Q: What does Stillinger-Weber (force field) give for Hg₃Zn₂STe₄ [Cm]?
A: The bulk modulus B0 is 50 GPa.

Q: What does vdW-DF2 give for Zr₂NbTe₂ [I4/mmm]?
A: The lowest zone-centre optic mode frequency (negative when imaginary) is 43.62 cm⁻¹.

Q: What does GGA-PBEsol give for Fe₂NiPb [F-43m]?
A: The net spin moment is 1.32 μB per atom.

Q: What does GGA-PBEsol give for LaCoSi₃ [Fmm2] (remark: doubtful: it relaxed to a cell whose proportions differ from the given one's by over 8%)?
A: The atomic volume is 16.4 Å3/atom.

Task: estimate the r²SCAN result for Al₃PO₇ [R3m].
Answer: lowest zone-centre optic mode frequency (negative when imaginary) 82.81 cm⁻¹, average lattice thermal conductivity at room temperature 14.75 W m-1 K-1, κph(300 K) perpendicular to the c axis 15.12 W m-1 K-1, lattice thermal conductivity in the c direction at room temperature 14.02 W m-1 K-1 and isotropic average of the lattice thermal conductivity tensor at room temperature in the absence of isotopic disorder 14.77 W m-1 K-1

Task: estimate the HSE06+BSE result for NaAlH₄ [Cmcm].
Answer: Eb (lowest direct exciton) 0.910 eV, energy of the first bright exciton 5.517 eV and refractive index at 589 nm including excitonic effects 1.901

Task: estimate the r²SCAN result for K₃NbO₄ [Imm2].
Answer: formation enthalpy -2.30 eV per atom

Task: estimate the GGA-PBEsol result for YAu₅ [P6/mmm].
Answer: single-crystal elastic constant C33 221.2 GPa, single-crystal elastic constant C44 21.65 GPa, intraband plasma frequency ωp (isotropic average) 5.256 eV, ħω_p,ab 4.041 eV, Drude ħω_p (c-axis component) 7.085 eV and mean ρ0 × λ over crystal directions 14.95 10⁻¹⁶ Ω m²

Task: estimate the SOGGA11 result for ZrSiC2 [P3m1].
Answer: lowest zone-centre optic mode frequency (negative when imaginary) 170.6 cm⁻¹

Q: What does evGW0@r2SCAN give for HfZr₃SSe₇ [P3m1]?
A: The calculated band-gap energy is 1.16 eV.

Q: What does HSE give for LuRuSn [P4/nmm] (on the lattice of LaRuSn)?
A: The calculated band-gap energy is 0.00 eV.

Task: estimate the optB88-vdW result for ZrAu₄Ag [C2/m].
Answer: calculated band-gap energy 0.00 eV

Q: What does DFT-LDA give for Ta₅Hg [P4/mmm]?
A: The D(E) averaged from about 0.2 eV below to about 0.2 eV above EF is 1.047 states/eV per atom.

Task: estimate the MACE-MPA-0 (machine-learned potential) result for HgZnSeS [Cc] (-2.4% uniaxial strain along [010]).
Answer: lowest zone-centre optic mode frequency (negative when imaginary) 34.00 cm⁻¹

Q: What does r²SCAN give for Na₂SrBr₄ [C2/m]?
A: The ρ is 3.303 g/cm3, the average nearest-neighbour interatomic distance is 2.900 Å, the a-axis lattice constant is 15.47 Å, the b-axis lattice constant is 4.438 Å, the c lattice constant is 7.278 Å and the cell angle beta (conventional cell) is 114.3 degrees.

Q: What does WC give for GaB₂P₃ [P3m1] (-1.6% biaxial strain in the (0001) plane)?
A: The E(ε) − E(0) is 4.887 meV atom⁻¹.

Task: estimate the MACE-MPA-0 (machine-learned potential) result for Zr₄TiZn [P4/mmm] (remark: doubtful: it relaxed to a cell whose proportions differ from the given one's by over 8%).
Answer: formation enthalpy -0.06 eV per atom

Task: estimate the DD-r2SCANH result for CaCd2Al2Se6 [P1].
Answer: calculated band-gap energy 3.24 eV

Q: What does HISS give for Rb₃CdH₅ [I4/mcm] (on the lattice of Cs3CdH5)?
A: The calculated band-gap energy is 4.57 eV.

Q: What does PET-OMAD-S (machine-learned potential) give for In₂GaAlSb₄ [Cm]?
A: The GH is 23.77 GPa, the Young's modulus (Voigt–Reuss–Hill average) is 60.68 GPa, the νH is 0.276, the empirical-model Hv is 3.590 GPa, the longitudinal wave velocity of the polycrystalline aggregate is 3.798 km/s and the isotropic aggregate VS is 2.111 km/s.

Task: estimate the GGA-PBEsol result for Ca5VO6 [C2/m] (-1% uniaxial strain along [010]) (remark: not the ground state).
Answer: atomic volume 12.6 Å3/atom

Q: What does GGA-PBEsol give for CaAuZn₂Ge [I4mm]?
A: The bulk modulus B0 is 79 GPa.

Q: What does r2SCAN+SOC give for HfZrCTe [P6₃mc]?
A: The atomic volume is 17.9 Å3/atom.

Task: estimate the SevenNet-l3i5+D3(BJ) (machine-learned potential) result for MgIn₂SiO₆ [R-3].
Answer: atomic volume 10.4 Å3/atom